First-principles data

| Compound | Case | Method | Remark | Result |
|---|---|---|---|---|
| gaseous benzotriazole | C atom (bonded to H and 2 C; C-C 1.38 to 1.41 Å; the lower in binding energy of 2 such), isolated molecule | PBEsol ΔSCF on r2SCAN+rVV10 geometries | - | C 1s binding energy (referenced to the vacuum level, calibrated to one measured line) 290.57 eV; C 1s binding energy shift relative to C bonded to 4 H in gas-phase CH4 -0.27 eV |
| substitutional N impurity at a lattice site 5.2 Å beneath the (111) surface of Mo | N relaxes off the site | RPBE on rescaled rev-vdW-DF2 geometries | the same calculation in rev-vdW-DF2 missed its lab check on pure metals | substitutional impurity formation energy (μ_N set by gaseous NH3 minus 3/2 H2, μ_Mo by bulk solid Mo) 2.84 eV |
| the reaction Ru(Cp)* → Ru(cyclo[CCHCHCHCH])* + H* on Ru(0001) | - | rev-vdW-DF2 | - | C-H bond length in the transition state (breaking bond) 1.51 Å; magnitude of the imaginary vibrational wavenumber at the saddle point, slab kept rigid 772 cm-1; net Bader charge of the adsorbate at the transition state -0.07 e; zero-point energy correction to the forward activation energy -0.17 eV |
| NH at the Se site of a free-standing CdI2-type (1T) PtSe2 monolayer | - | rev-vdW-DF2 | a lower bound, as the guest's own compounds aren't counted; not checked against measurements | formation energy of the neutral defect under Pt-rich conditions, with N from N2 gas and H from H2 gas 0.80 eV; formation energy of the neutral defect under Se-rich conditions, with N from N2 gas and H from H2 gas 1.24 eV |